Computed values

[PBEsol] Ru_6 on clean monoclinic ZrO₂(-111), lowest-lying isomer found, unreacted with the support (remark: the same calculation in r2SCAN+rVV10 missed its lab check; rests on an intact structure that is metastable against reacting with the surface): −E_form per atom of the adsorbed cluster, relative to isolated adatoms (positive = stable) = 1.77 eV, single-atom removal energy, referenced to an isolated adatom on the surface = 2.62 eV
[r²SCAN+rVV10 on rescaled rev-vdW-DF2 geometries] one Br atom filling a single Al vacancy 4.9 Å beneath the Al/Sc-terminated (111) facet of Al₃Sc (remark: the same calculation in rev-vdW-DF2 missed its lab check on pure metals): incorporation energy of Br in place of Al (Br supplied by gaseous HBr minus ½ H₂, displaced atom going to crystalline Al) = 1.96 eV